Compound; Case; Method; Remark; Energy relative to the wurtzite phase [meV per formula unit]
planar-constrained hexagonal h-AlN with 4.17% of the cations replaced by Be and 4.17% by Ge; stress-free, one quasi-random Al44Be2Ge2N48 cell; HSE06 on r2SCAN+rVV10 geometries; not checked against measurements; 244.6
planar-constrained hexagonal h-AlN with 16.7% of the cations replaced by In and 16.7% by La; stress-free, one quasi-random Al32In8La8N48 cell; GGA-PBEsol; not checked against measurements; 286.0